Computed values

DFT-PBEsol gives an ultrathin sheet of calcium chloride a reciprocal of the direction-averaged inverse hole effective mass of 3.091 m_e. DFT-PBE predicts that In3Ga2AlN6 (Cm) has a reciprocal of the direction-averaged inverse hole effective mass of 0.242 m_e. mBJ gives SnGe2SeTe2 (Imm2) (remark: doubtful: the gap is so narrow that the bands may be inverted) a reciprocal of the direction-averaged inverse hole effective mass of 0.104 m_e. rev-vdW-DF2 gives SnPbO2 (Cmc21) a reciprocal of the direction-averaged inverse hole effective mass of 1.389 m_e. DFT-PBE gives InAl3O6 (Cm) (-1% biaxial strain in the (001) plane) a reciprocal of the direction-averaged inverse hole effective mass of 2.724 m_e, a total energy per atom referenced to zero strain of 2.188 meV per atom and an average in-plane stress (tensile positive) of -3.236 GPa. rVV10 gives GeHfN2 (R-3m) a reciprocal of the direction-averaged inverse hole effective mass of 0.256 m_e. DFT-PBEsol gives rock-salt silver(I) chloride (biaxial ε∥ = -0.5%, (001) plane) a reciprocal of the direction-averaged inverse hole effective mass of 0.597 m_e. DFT-PBE gives PtPdSe2S2 (P21/c) (-0.8% biaxial strain in the (001) plane) (remark: doubtful: it relaxed to a cell whose proportions differ from the given one's by over 8%) a reciprocal of the direction-averaged inverse hole effective mass of 1.139 m_e, a total energy per atom referenced to zero strain of 0.882 meV per atom and an average in-plane stress (tensile positive) of -0.753 GPa. PW91+U gives KMnI3 (P63/mmc) (remark: doubtful) a reciprocal of the direction-averaged inverse hole effective mass of 1.206 m_e. DFT (LDA) predicts that BaCaHf2O6 (Pmm2) (remark: doubtful) has a reciprocal of the direction-averaged inverse hole effective mass of 1.647 m_e. DFT-PBE predicts that Sc2GaAl3N6 (P-1) has a reciprocal of the direction-averaged inverse hole effective mass of 0.367 m_e and a total energy with respect to the C2/m configuration with 57% unlike-atom pairs of -25.36 meV per atom. DFT (r2SCAN) gives KH2PO3Te (Cm) (-1.2% uniaxial strain along [010]) (remark: doubtful) a reciprocal of the direction-averaged inverse hole effective mass of 1.867 m_e.